Calculated properties

MoSSe (P-6m2, no. 187) by PBE+D3(BJ) -> a 3.209 angstrom, lattice parameter c 12.39 angstrom
Nb3Cl8 (P-3m1, no. 164) by PBE+D3(BJ) -> a 6.715 angstrom, lattice parameter c 12.16 angstrom, density ρ 3.932 g/cm3, mean nearest-neighbor separation 2.472 angstrom, mean interlayer distance 6.080 angstrom; vs experiment: a = 6.744, c = 12.268 Å (hexagonal), density 3.87 g/cm³ (hexagonal, X-ray density)
Sn2S3Se (Imm2, no. 44) by r²SCAN -> a 7.431 angstrom, b 7.529 angstrom, lattice parameter c 10.54 angstrom
1T-HfS2 (P-3m1, no. 164), substitutional chlorine impurity at the sulfur site (Cl_S), Cl doping level: 5.56% by PBE+D3(BJ) -> a 3.594 angstrom, lattice parameter c 5.802 angstrom, average distance from the dopant site to its 3 nearest neighbors 2.675 angstrom, relative change in volume per atom -0.086 %
YSc2N3 (P-3m1), Hf substituting for Y, 1 in 6 by PBEsol -> a 3.243 angstrom, lattice parameter c 15.84 angstrom, average distance from the dopant site to its 6 nearest neighbors 2.233 angstrom, relative change in volume per atom -1.449 %
GaLiSe2 (R3m, no. 160) by PBE -> a 4.055 angstrom, lattice parameter c 20.38 angstrom
Ti2ZrHfN4 (I4/mmm, no. 139) by PBEsol -> a 4.391 angstrom, lattice parameter c 8.779 angstrom
Al2PAs (Pm, no. 6), substitutional tellurium impurity at the arsenic site (Te_As) (site 2 of 3), 1 out of 6 by PBE -> a 6.915 angstrom, b 3.993 angstrom, lattice parameter c 9.771 angstrom, average distance from the dopant site to its 4 nearest neighbors 2.695 angstrom, relative change in volume per atom 1.480 %
CuO (P42/mmc, no. 131), substitutional chlorine impurity at the oxygen site (Cl_O), +1% equibiaxial strain parallel to (001), Cl doping level 12.5% by PBE -> a 2.988 angstrom, lattice parameter c 5.414 angstrom, average distance from the dopant site to its 4 nearest neighbors 2.163 angstrom, relative change in volume per atom 5.333 %
AlScO3 (R3c, no. 161) by PBE -> a 5.110 angstrom, lattice parameter c 13.36 angstrom, density ρ 3.956 g/cm3, mean nearest-neighbor separation 1.929 angstrom, shortest interatomic distance d_min 1.893 angstrom; vs experiment: AlScO3 (perovskite, Pnma): density 4.28 g/cm³
GaIn2N3 (P3m1, no. 156), substitutional cadmium impurity at the gallium site (Cd_Ga) (site 1 of 2), 1 out of 6 by LDA -> a 3.410 angstrom, lattice parameter c 16.64 angstrom, average distance from the dopant site to its 4 nearest neighbors 2.251 angstrom, relative change in volume per atom 1.528 %
CuAu-ordered InAgSe2 by PBEsol -> a 4.208 angstrom, lattice parameter c 6.158 angstrom, density ρ 5.796 g/cm3, mean nearest-neighbor separation 2.602 angstrom, average distance from Se to its 4 nearest neighbors 2.607 angstrom; vs experiment: InAgSe2 (chalcopyrite, I-42d): density 5.81 g/cm³ (X-ray)
Nb2TiCN2 (P-3m1, no. 164) by PBE -> a 3.101 angstrom, lattice parameter c 7.624 angstrom
NiAsSe (P213, no. 198), substitutional silicon impurity at the arsenic site (Si_As), 1 out of 8 by PBE -> a 5.861 angstrom, average distance from the dopant site to its 4 nearest neighbors 2.393 angstrom, relative change in volume per atom -0.932 %
Cd2ZnSe2Te (P1) by PBEsol -> a 4.290 angstrom, b 8.192 angstrom, lattice parameter c 10.27 angstrom, density ρ 5.696 g/cm3, mean nearest-neighbor separation 2.573 angstrom, average distance from Se to its 4 nearest neighbors 2.582 angstrom
hexagonal Pd2Si by r²SCAN -> a 6.474 angstrom, lattice parameter c 3.510 angstrom; vs experiment: a = 6.493 Å (Fe2P type)